Computed values

Q: What does GW (G₀W₀@PBE) give for monoclinic SnGe3Se4 (space group Pm) (ε = +1.5% along [010], all other strain components zero)?
A: The computed band gap is 0.99 eV.

Task: estimate the PBEsol result for tetragonal FeCoO2 (space group P4/mmm) (under biaxial strain of +0.75% in the (001) plane) (remark: not the ground state).
Answer: net magnetic moment 1.73 μB per atom